1. rearranged form of bare β-Si3N4(0001), one impact of a neutral 25 eV H atom, incident along the normal, on a line that passes 1.78 Å from N 0.8 Å below the top and 0.46 Å from Si 1.9 Å below the top, slab at 0 K, at the moment of the greatest force on the projectile: r2SCAN (remark: not checked against measurements; one trajectory, not a mean) potential energy U, with U = 0 for the slab at rest and the projectile infinitely far away 16.57 eV
2. Br/Si(100)-(2×1) (two Br per dimer, one on each atom), one impact of a neutral 25 eV F atom, normal-incidence trajectory, lateral offset 0.93 Å from Br (2.1 Å above top) and 0.70 Å from Si (at top), T = 0 K, evaluated when the force on the projectile is greatest: RPBE on r²SCAN geometries (remark: not checked against measurements; one trajectory, not a mean) potential energy U, with U = 0 for the slab at rest and the projectile infinitely far away 13.89 eV